- gas-phase electron-impact dissociative ionization LaF + e⁻ → La⁺ + F + 2e⁻: CCSD(T)//ωB97X-D3(BJ) (remark: not checked against measurements; an atom's spin-orbit lowering may be too small) thermochemical threshold E_th(0 K) 12.29 eV
- MFM capacitor at 0 V (ferroelectric: tetragonal P4mm BaTiO3 (001), both electrodes: Al (001)), 16 cation planes thick, ending in TiO2 below and BaO above, fcc Al strained to fit the film, abrupt single-domain model, polarized toward the top interface, polarity named as it started, planes counted from the interface that the polarization points away from: r2SCAN+rVV10 (remark: not checked against measurements; the film lost most of its polarization as it relaxed; an electrode reconstructed) PDOS of cation plane 1 at the Fermi level 0.87 per eV per cation, PDOS of cation plane 2 at the Fermi level 0.012 per eV per cation, PDOS of cation plane 3 at the Fermi level 0.61 per eV per cation, PDOS of cation plane 4 at the Fermi level 0.0080 per eV per cation, PDOS of cation plane 5 at the Fermi level 0.61 per eV per cation, PDOS of cation plane 6 at the Fermi level 0.0097 per eV per cation
- quartz (SiO2) (space group P3221), nearest-neighbor P_Si–As_Si pair, charge -1, spin 1/2, about C1 symmetry, nucleus: Si with 4 O at 1.59 to 1.63 Å, 3.11 Å from the atom with the most spin: PBEsol on HSE06 geometries (remark: this charge is never the stable one; the isotropic part lacks core polarization) ²⁹Si a_iso -16.1 MHz, ²⁹Si anisotropic hyperfine parameter b (with A∥ = a + 2b) -1.43 MHz
- reaction Si3H8* → SiH3SiHSiH3* + H* on Si-terminated CoSi2(111) precovered with 6.3 CH2CHCH2 per nm², lateral cell area: 1.12 nm²: rev-vdW-DF2 (remark: not checked against measurements; the surface itself rearranges; an adsorbed state may be short-lived; the search may have missed a lower arrangement of the layer) ΔE of reaction with adsorbates at infinite separation 1.19 eV
- a-HfO2 (6.7 OH/nm²), reaction [C5H7O2]* + Ru(EtCp)2 → EtCp* + [C5H7O2]Ru(EtCp)* (Ru(EtCp)2 = bis(ethylcyclopentadienyl)ruthenium) at a full inhibitor layer of acetylacetone (enol) (bound by Hacac + OH* → C5H7O2* + H2O; 3.3 per nm²), less one molecule per cell,, slab cell with a surface area of 1.19 nm²: HSE06-D3(BJ)//r2SCAN+rVV10 (remark: not checked against measurements; from a constrained structure, not a true saddle; one patch of a glass that a learned potential made) transition-state energy relative to the separated reactants 4.51 eV
- half-OH, half-H terminated Si(100)-(2×1) surface (one of each per dimer, every OH on the same side of the row) with F in place of 3.4 OH per nm², removal of one surface atom as SiF2(g), A = 1.18 nm² per surface cell: rev-vdW-DF2//r2SCAN+rVV10 (remark: not checked against measurements; an upper bound) energy of removal at the most favourable site found, using surface ligands where any are needed 4.63 eV
- InGaZnO4 in the amorphous phase, In atom (neighbours O at 2.00, 2.11, 2.17, 2.24 and 2.25 Å; nearest metal Ga at 3.09 Å; 2.81 Å from the defect) at interstitial H (charge +1; as a hydroxyl; nearest metals Zn at 2.4 Å, Ga at 2.5 Å, In at 2.8 Å, In at 2.9 Å and Zn at 2.9 Å): LAK on r2SCAN geometries (remark: such values missed their lab check, which had only other elements; a learned potential made the glass; includes a lasting rearrangement of the glass) ¹¹⁵In quadrupolar coupling constant C_Q -262 MHz, quadrupole asymmetry parameter η 0.72
- Si substituting for Ni at the coincidence interface of Si-terminated NiSi2(111) with Ta-terminated WC-type TaN(0001), one antisite atom per 0.88 nm², matched at 7:12 surface cells, rotated by 10.9°, TaN strained by -1% and -1%: PBEsol (remark: not checked against measurements; an idealized interface, with no sites tried inside the TaN) solute segregation energy to the energetically preferred site from a substitutional site in bulk NiSi2 (negative if bound) -1.08 eV